Simulation summary

Crystal, Symmetry, Theory, Strongest infrared line [cm-1], Strongest infrared line's intensity [km/mol], Total infrared intensity [km/mol], Highest polar longitudinal frequency [cm-1]
tetragonal zinc beryllium sulfide (Zn3BeS4), "I-42m, tetragonal", r²SCAN, 498, 1084, 2887, 551
orthorhombic lithium tantalum oxide (Li3TaO4), "Pmn2_1, orthorhombic", r²SCAN, 712, 786, 4342, 859
cubic Li4(BH4)(NH2)3, "I2_13, cubic", r²SCAN, 387, 1036, 4906, 3496
monoclinic NaVTeO5, "P2_1/c, monoclinic", r²SCAN, 610, 1041, 6594, 984
BaZrN2, P4/nmm, r²SCAN, 396, 3762, 6540, 746
triclinic NbP2S6, "P1, triclinic", r²SCAN+rVV10 and HSE06, 585, 1125, 4931, 624
orthorhombic europium aluminum sulfide (EuAl2S4), "Cccm, orthorhombic", r²SCAN and HSE06, 396, 891, 2810, 517
CrV2MoO6, R3, r²SCAN+U and HSE06, 477, 4456, 9532, 701
triclinic MgGa2Te2Se2, "P1, triclinic", r²SCAN+rVV10 and r²SCAN, 249, 296, 1546, 303
orthorhombic BaGeO3, -, r²SCAN, 762, 341, 2629, 839
monoclinic BaFe(AsO4)2, "C2/m, monoclinic", r²SCAN+U and HSE06, 754, 2707, 9661, 902
Ga4GeS7, Pc, r²SCAN, 329, 450, 3746, 415
monoclinic manganese scandium chromium oxide (MnSc2CrO6), "P2_1/c, monoclinic", r²SCAN+U and HSE06, 508, 1074, 9762, 782
monoclinic EuPSe3, "P2_1/c, monoclinic", r²SCAN+rVV10 and HSE06, 438, 195, 683, 468
MnAlSiO5, Pnnm, r²SCAN+U and HSE06, 585, 1150, 6220, 1060
tetragonal cesium copper titanium selenide (Cs2Cu2TiSe4), "P4_2/mcm, tetragonal", r²SCAN+rVV10 and r²SCAN, 347, 432, 764, 358
Gd2Ti2O7, Cmc21, r²SCAN and HSE06, 293, 1656, 14117, 889
monoclinic ZnP2, -, r²SCAN, 246, 65.5, 231, 468
glaserite-type Rb3Lu(PO4)2, -, r²SCAN, 974, 5028, 9177, 1162
rhombohedral MgPt3(SO4)6, "R3, rhombohedral", r²SCAN and HSE06, 907, 6422, 29051, 1316
hexagonal rubidium vanadium bromide (Rb3V2Br9), "P6_3/mmc, hexagonal", r²SCAN+U+rVV10 and HSE06, 276, 839, 1583, 301
monoclinic PdSO4, "C2/c, monoclinic", r²SCAN, 1025, 1678, 4966, 1154
chalcopyrite InAlAs2, -, r²SCAN+rVV10 and r²SCAN, 348, 523, 1120, 376
orthorhombic AgZnPS4, "Pna2_1, orthorhombic", r²SCAN, 514, 467, 2123, 572
Cu2Mg3(PO4)3, C2/c, r²SCAN and HSE06, 1070, 2068, 12911, 1168
cubic Ca3Mo2Si3O12, "Ia-3d, cubic", PBEsol+U, 809, 5337, 15757, 960
rhombohedral SrCaSeS, "R3m, rhombohedral", r²SCAN+rVV10 and r²SCAN, 201, 769, 1303, 300
tetragonal Ca4ZnCoSi4O14, "P-4, tetragonal", r²SCAN+U and HSE06, 912, 2945, 14452, 1091
rhombohedral Ru2O3F3, "R-3, rhombohedral", PBEsol+U, 742, 3298, 9740, 870
trigonal CaMg2(PO4)2, "P-3, trigonal", r²SCAN, 995, 3200, 7918, 1267
monoclinic Pb(OH)Cl, "C2/m, monoclinic", r²SCAN+rVV10 and r²SCAN, 613, 334, 1679, 3726
monoclinic SrGeSe3, "C2/m, monoclinic", r²SCAN+rVV10 and r²SCAN, 316, 270, 973, 339